Simulation summary

Ti2ON2 (P1) by r2SCAN meta-GGA → electron effective mass me* at 11° to [111] 0.90 m₀, electron effective mass at 16° from the b axis 0.95 m₀, electron effective mass me* at 11° to [10−1] 1.2 m₀
Rb3Tb3ZrS8 (R-3m) by r2SCAN+rVV10 → electron mass m* in the basal (ab) plane 0.59 m₀, electron effective mass along [001] 1.4 m₀
Co4Sr6O13 (C2/m) by r2SCAN+U → me*[010] 1.8 m₀, electron effective mass at 13° from the c axis 38 m₀
VZrSr2O6 (P-1) by r2SCAN+U → electron effective mass me* at 5° to [110] 0.77 m₀, effective electron mass at 5° to the ab-plane normal 0.78 m₀
SnPbIBr3 (Cmcm) by r2SCAN+rVV10 → electron effective mass along [001] 0.14 m₀, electron effective mass along a 3.6 m₀, me*[010] 48 m₀
CdCe2N2Te2 (P4_2/nmc) by r2SCAN meta-GGA → electron mass m* in the basal (ab) plane 11 m₀, electron effective mass along [001] 40 m₀
FrVTeO6 (Imma) by r2SCAN meta-GGA → electron effective mass along a 1.7 m₀, electron effective mass along [001] 3.0 m₀, me*[010] 5.4 m₀
K2TlNbO4 (Fmm2) by r2SCAN meta-GGA → electron effective mass along [001] 1.6 m₀, me*[010] 2.4 m₀, electron effective mass along a 4.1 m₀
TiGaMgO4 (P4_122) by r2SCAN+U → electron mass m* in the basal (ab) plane 5.9 m₀, electron effective mass along [001] 3.5 m₀
Rb4OICl (Cmcm) by r2SCAN+rVV10 → electron effective mass along [001] 0.40 m₀, electron effective mass along a 0.40 m₀, me*[010] 0.47 m₀
Nb2SnO6 (R3) by r2SCAN meta-GGA → electron mass m* in the basal (ab) plane 16 m₀
SnP2O6F2 (P-3) by r2SCAN+rVV10 → electron mass m* in the basal (ab) plane 0.72 m₀, electron effective mass along [001] 0.83 m₀
Cs3SrHg2F9 (P-3m1) by r2SCAN meta-GGA → electron mass m* in the basal (ab) plane 0.49 m₀, electron effective mass along [001] 0.76 m₀
MoOF3 (Cm) by r2SCAN+U+rVV10 → electron effective mass me* at 2° to [10−1] 2.5 m₀, me*[010] 25 m₀
YICl (C2/m) by r2SCAN+rVV10 → me*[010] 0.50 m₀, effective electron mass at 20° to the ab-plane normal 5.9 m₀, electron effective mass along [10−1] 21 m₀
AcO2H2Br (P2_1/m) by r2SCAN meta-GGA → electron mass in a direction 18° away from the perpendicular to the b–c plane 0.35 m₀, conduction-band effective mass normal to that direction 0.34 m₀
Th3P2N2 (R-3m) by r2SCAN meta-GGA → electron mass m* in the basal (ab) plane 0.54 m₀, electron effective mass along [001] 3.4 m₀
Cs6H5Br (C2/m) by r2SCAN+rVV10 → electron effective mass me* at 5° to [10−1] 0.80 m₀, me*[010] 0.94 m₀, electron effective mass me* at 4° to [101] 0.97 m₀
MgMn2B2O6 (R-3) by r2SCAN+U → electron mass m* in the basal (ab) plane 0.51 m₀, electron effective mass along [001] 0.53 m₀
TaBa3NaS6 (R-3c) by r2SCAN+rVV10 → electron mass m* in the basal (ab) plane 1.2 m₀, electron effective mass along [001] 0.70 m₀
AuGdBaTe3 (Cmcm) by r2SCAN+rVV10 → electron effective mass along a 0.30 m₀, me*[010] 1.1 m₀, electron effective mass along [001] 4.3 m₀
NiSr2H5 (I4mm) by r2SCAN meta-GGA → electron mass m* in the basal (ab) plane 1.2 m₀, electron effective mass along [001] 0.66 m₀
Cu4CaSr3O8 (Pmmm) by r2SCAN meta-GGA → electron effective mass along [001] 0.53 m₀, me*[010] 0.53 m₀, electron effective mass along a 5.2 m₀
NpSc2K3S6 (C2/m) by r2SCAN meta-GGA → electron effective mass in a direction tilted 6 degrees from the a axis 0.70 m₀, me*[010] 0.80 m₀, effective electron mass at 6° to the ab-plane normal 1.1 m₀